Calculated properties

When Sr3IrN3 in P63/m is calculated with GGA-PBEsol, the formation energy from the elements is -0.60 eV atom⁻¹.
When Ca substituting for La (7-fold site) in La5YO9 in P31m (1 in 10) is calculated with r²SCAN, the unit-cell parameter a is 6.728 Å, the c is 6.039 Å, the average of the 7 shortest interatomic distances from the doping site is 2.546 Å and the relative change in volume per atom is -0.776 %.
We ran WC on N_{O} (site 3 of 3) in KBa3Nb4O12 in P4/mmm (substitution level 1/24) and found that its N(E) within ~0.4 eV of E_F is 0.204 states/eV per atom.
We ran HSE on a (11-20)-oriented slab of ScVB4 (thickness t ≈ 8 Å) and found that its computed bandgap is 0.00 eV.
We ran HSE on the (001) surface of Ag2In in Cmcm (7.2 Å film) and found that its E_vac − E_F is 4.29 eV.
When Mo3Pb in Pm-3n is calculated with r²SCAN, the V/N is 17.1 A^3/atom.
When the (010) surface of Cd3Se2Te in Imm2 (13.2 Å slab) is calculated with LDA, the electron affinity (EA) is 4.73 eV.
When V_{Al}^{0} (next to 1 N) in GaAl2N2As in P1 (24-atom supercell, referenced to the pure elements) is calculated with optB88-vdW (remark: doubtful: it includes the strain energy of another functional's geometry), the formation energy E_f is 1.65 eV.
When Te_{S} (site 3 of 3) in hexagonal digallium trisulfide (substitution level 1/18) is calculated with HSE, the computed maximum bandgap in the neighbourhood of the Fermi energy is 2.215 eV and the computed energy separation between the highest filled and lowest empty states is 2.215 eV. As measured, undoped Ga2S3 (α) has a band gap of 3.42 eV (77 K, transmission and reflectivity).
When a neutral Al vacancy (site 3 of 4) in ScGaAl4N6 in P3m1 (36-atom cell) is calculated with PBE0 (remark: doubtful), the computed maximum bandgap in the neighbourhood of the Fermi energy is 1.878 eV.
We ran PBEsol+DMFT on NiAlPb in F-43m and found that its maximum dynamically screened moment of a d shell in the paramagnetic state is 0.000 Bohr magnetons, its largest instantaneous d-shell magnetic moment is 0.941 Bohr magnetons and its quasiparticle mass enhancement is 1.083.
When the (001) surface of CaTiF6 in Fm-3m (4.1 Å film) is calculated with r²SCAN, the E_vac − E_VBM is 9.43 eV.
We ran HSE on V_{In}^{0} in indium monoarsenide (simulation box of 32 atoms) and found that its net μ_spin per cell is 3 Bohr magnetons and its largest on-site spin moment is 0.223 Bohr magnetons.
When MgY3Ir2RhZn2 in Amm2 is calculated with GGA-PBEsol, the formation energy from the elements is -0.65 eV atom⁻¹.
When V_{Ag}^{0} (site 2 of 3) in Ba2Ag4InSn3 in P-4m2 (simulation box of 30 atoms) is calculated with HSE, the N(E) within ~0.4 eV of E_F is 0.466 states/eV per atom.
We ran HSE on YAl3N4 in Pm-3m and found that its electron band mass is 0.32 m0.
When Cd_{Y} in yttrium monoaluminate perovskite (substitution level 1/8) is calculated with r²SCAN, the ΔE_sub is 8.64 eV.
We ran r²SCAN on Mg_{Nb} in β-niobium hemicarbide (substitution level 1/18) and found that its unit-cell parameter a is 5.425 Å, its c is 4.962 Å, its average of the 3 shortest interatomic distances from the doping site is 2.242 Å and its relative change in volume per atom is 0.166 %.
When the (100) surface of KNaGdTaO5 in P4/nmm (11.3 Å slab) is calculated with HSE, the E_vac − E_VBM is 4.88 eV.
When InAl2N3 in Cc is calculated with GW (G₀W₀@r2SCAN), the computed bandgap is 3.43 eV.
When the (110) surface of NiBi2 in Pa-3 (6.9 Å slab) is calculated with r²SCAN, the specific surface energy is 0.49 J m⁻².
We ran rVV10 on V_{Bi}^{0} in Po2Bi2Se in R-3m (35-atom supercell, referenced to the pure elements) (remark: doubtful) and found that its formation energy E_f is 2.20 eV.
When Ti substituting for V in VCoAs in Pnma (1 in 8) is calculated with GGA-PBEsol, the unit-cell parameter a is 5.945 Å, the unit-cell parameter b is 3.660 Å, the c is 6.856 Å, the average of the 15 shortest interatomic distances from the doping site is 2.799 Å and the relative change in volume per atom is 0.708 %.
When Ni_{Pt}^{0} in ZrPtNi4 in F-43m (simulation box of 24 atoms) is calculated with GGA-PBEsol, the N(E) within ~0.4 eV of E_F is 1.223 states/eV per atom.